Computed values

r2SCAN+U+rVV10 run on cubic perovskite TlMnCl3 in Pm-3m finished: total magnetic moment per atom = 0.0 μ_B/atom
r²SCAN run on Cu2Ru2O5 in #2 finished: total magnetic moment per atom = 0.0 μ_B/atom
r2SCAN+U run on HfTiO4 (hafnium titanate) in #14 finished: total magnetic moment per atom = 0.0 μ_B/atom
r²SCAN run on Ba6Hf3TaMoTcO18 in #6 finished: total magnetic moment per atom = 0.0 μ_B/atom